RPA@r²SCAN predicts that CoRu₅ [Cmmm] (remark: doubtful: it includes the strain energy of another functional's geometry) has an enthalpy of formation of 0.2 eV per atom. SCAN gives KCsH₂Cl₄ [I422] an enthalpy of formation of -1.5 eV per atom. MACE-MPA-0 (machine-learned potential) gives CoW₅Ta₆ [Immm] an enthalpy of formation of -0.1 eV per atom. LDA gives BiGe6As [R3m] (remark: doubtful: it includes the strain energy of another functional's geometry) an enthalpy of formation of 0.2 eV per atom. PET-OMat-S (machine-learned potential) predicts that MnSc₂C₂ [C2/m] has an enthalpy of formation of -0.5 eV per atom. LDA predicts that ZnHg₃S₂Se₂ [P3m1] (remark: doubtful: it includes the strain energy of another functional's geometry) has an enthalpy of formation of -0.3 eV per atom. N12 predicts that ordered Sn₀.₂₅Si₀.₇₅Te₂ [C2] has an enthalpy of formation of -0.1 eV per atom. SevenNet-0 (machine-learned potential) gives W5Cr4 [I4/mmm] an enthalpy of formation of -0.1 eV per atom. LDA gives La2TiN2S2 [I4/mmm] (remark: doubtful: it includes the strain energy of another functional's geometry) an enthalpy of formation of -2.1 eV per atom. r²SCAN predicts that In₃PAs₂ [I-4m2] has an enthalpy of formation of -0.4 eV per atom. r²SCAN+rVV10 gives SnGa₂NiAg₂La₃ [Cm] an enthalpy of formation of -0.5 eV per atom. HSE06 gives ReV [P2₁/m] (remark: doubtful: it includes the strain energy of another functional's geometry) an enthalpy of formation of -0.4 eV per atom.